Calculated properties

With DFT-PBEsol, we obtain for a B-on-C substitution (B_{C}) in rhombohedral Si3C [R3m] (25% B) (remark: doubtful) an average DOS within approximately ±0.4 eV of the Fermi level of 0.169 states/eV per atom.

With DFT-PBEsol, we obtain for neutral antisite N on the C sublattice (N_{C}) in trigonal Zr2HfCN2 [P-3m1] (24-atom cell) an average DOS within approximately ±0.4 eV of the Fermi level of 0.299 states/eV per atom.